Simulation summary

LiMg4HgSi (P4/mmm), wavelength: 200, thickness: 10
functional: DFT-r2SCAN
least plasma energy over polarisations: 3.17 eV
ratio of the second-greatest to the greatest of the three principal plasma energies: 1
reflectance at 200 nm: 71 %
plasmonic quality −ε1/ε2 at 200 nm: 2.22
lightness L*: 78
redness a*: 4

cubic SnBi3Ba4O12 (Im-3m)
functional: DFT-r2SCAN
least plasma energy over polarisations: 2.79 eV
ratio of the second-greatest to the greatest of the three principal plasma energies: 1
share of sunlight that a flat surface absorbs: 73 %
transmittance of daylight through a film 10 nm thick: 91 %
plasmonic quality −ε1/ε2 at 633 nm: 0.00
reflectance at 633 nm: 3 %